HSE06 run on hexagonal Nb4B2SnAs (space group P-6m2, no. 187), (11-20) face, 6.6 Å thick layer (remark: doubtful) finished: work function = 3.97 eV
r2SCAN+rVV10 run on orthorhombic niobium germanide (Nb8Ge) (space group Fmmm, no. 69), (100) face, 9.2 Å thick layer finished: density of states within about 0.2 eV of the Fermi energy = 1.058 states/eV per atom
PBEsol run on trigonal radium cadmium arsenide (RaCd2As2) (space group P-3m1, no. 164) finished: isotropic shear modulus μ (Hill approximation) = 26.49 GPa, VRH-averaged elastic modulus E = 67.54 GPa, elastic stiffness constant C11 = 92.01 GPa, elastic stiffness constant C12 = 29.51 GPa, elastic stiffness constant C13 = 29.82 GPa, elastic stiffness constant C33 = 88.16 GPa
EV93 run on trigonal palladium cobalt nickel germanide (PdCo2NiGe2) (space group P3m1, no. 156), (11-20) face, 4.0 Å thick layer finished: net spin moment = 0.56 μB per atom